Simulation summary

Compound  Case  Method  Remark  Quadrupole coupling C_Q of ⁶⁷Zn [MHz]
amorphous In-Zn oxide (In:Zn = 1:5)  Zn atom (bonded to 4 O; 3.64 Å from the defect) at an O vacancy holding one H (charge +1; as H on metal; the missing O was bonded to 4 Zn; nearest metals Zn at 1.9 Å, Zn at 2.0 Å, Zn at 2.1 Å, Zn at 3.1 Å and Zn at 3.1 Å)  HSE06 on r2SCAN geometries  such values missed their lab check; a learned potential made the glass  29.5